Computed values

When Nb3W3Al2 (R32) is calculated with SCAN, the density of states N(E) averaged over approximately EF ± 0.4 eV is 0.928 states/eV per atom.

We ran LDA on Cd substituting for In in HgInCl (I4/mmm) (1 in 10) and found that its density of states N(E) averaged over approximately EF ± 0.4 eV is 0.123 states/eV per atom.